With HSE06 (relaxed in HSE06), we obtain for a-In-Ga-O (In:Ga = 1:1) containing an O_i defect (site whose relaxed q = 0 state is a peroxy group, bonds in Å: first O to Ga 1.90, In 2.18 and In 2.53, second O to In 2.13 and 2.43) (remark: a learned potential made the glass; not checked against measurements, and a related check on crystals missed; one site in one model; a lower form of another sort isn't counted) an effective correlation energy U of -0.79 eV.